- monoclinic HfO$_2$ (P2$_1$/c), Ta-C pair (TaHf–CO), charge 0, spin 1/2, on the O site with 4 Hf at a mean 2.20 Å, about C1 symmetry, nucleus: O with 3 Hf at 2.13 to 2.29 Å and 1 Ta at 2.26 Å, 2.62 Å from the atom with the most spin: DFT-HSE06 (remark: this charge is never the stable one) p contribution to the site's PAW-sphere spin magnetisation 0.022 electrons
- bare hexagonal La$_2$O$_3$(0001), ordered monolayer of the phosphonic acid C8H19O3P (R-PO(OH)2 → RPO3H* + H*, R = octyl, H* on a surface anion), areal density 4.99 nm⁻², 2-molecule supercell: optB88-vdW on rev-vdW-DF2 geometries (remark: not checked against measurements; protons moved, so the layer isn't quite the equation's product; includes a rearrangement of the surface) monolayer formation energy per molecule from the uncoated substrate and the vapor (negative values favorable) -3.35 eV